Compound  Symmetry  System  Method  Remark  Result  experiment
ZrWC  P3m1, No. 156  -2.25% (112̄0) biaxial strain, out-of-plane dimension fixed  PBEsol  -  density of states within about 0.2 eV of the Fermi level 0.586 states/eV per atom; mean Fermi velocity 2.286 10⁵ m/s  -
In₆PAs₅  P3m1, No. 156  -  PET-OMAD-S (machine-learned potential)  -  bulk modulus 55 GPa  -
TiSiC₂  P6₃mc, No. 186  -1% isotropic strain within the (0001) plane  GW (G₀W₀@PBEsol)  -  calculated smallest direct gap 1.397 eV  -
GeSi5N8  Pm  -0.5% biaxial strain in the (010) plane  LDA  -  calculated band gap 3.89 eV  -
cubic LaAlO3  Pm-3m  +3% uniaxial strain along [001]  WC  -  calculated smallest direct gap 3.221 eV  unstrained LaAlO3 (perovskite, R-3c): band gap 5.6 eV
TiW  Cmmm  +2% biaxial strain in the (001) plane  PBEsol  -  longest distance from Ti to its first shell of neighbours 2.807 Å; strain normal to the (001) plane -2.298 %  -
Ge2TeSe  -  sheet  RPBE  doubtful  ionization energy 4.23 eV  -
Pb₂HfSnO₆  I4mm, No. 107  at 2 GPa  PBEsol  -  hole mass (harmonic mean over directions) 0.638 m_e  -
SnGe₂SeTe₂  P3m1, No. 156  +3.6% shear deformation between [0001] and [11̄00]  LDA  -  mean distance to the nearest neighbour 2.810 Å; shortest distance from Sn to its first shell of neighbours 2.814 Å; longest distance from Sn to its first shell of neighbours 2.833 Å  -
ScGa₂AlO₆  R3, No. 146  -  PBEsol  -  hole mass (harmonic mean over directions) 2.173 m_e  -
Bi₂ScAlO₆  P4/mmm, No. 123  -  r2SCAN  -  volume 11.8 Å³/atom  -
SrHfO₃  R3m, No. 160  at 10 GPa  GW (G₀W₀@PBE)  -  calculated band gap 5.56 eV  SrHfO3 (cubic perovskite, Pm-3m) at ambient pressure: band gap 6.1 eV